DFT results

Formula, Space group, Case, Functional, Density of states within about 0.4 eV of the Fermi energy [states/eV per atom]
Ta4PtNi, No. 124, -, DFT-r2SCAN, 0.808
Mg3Zr4, No. 176, -, DFT (LDA), 0.878
Hf4Co7Ge3Si3, No. 160, "neutral Co vacancy (6-fold site), 34-site supercell", DFT-PBEsol, 0.491
Ba8Bi5Te, I-4, -, r2SCAN+rVV10, 0.705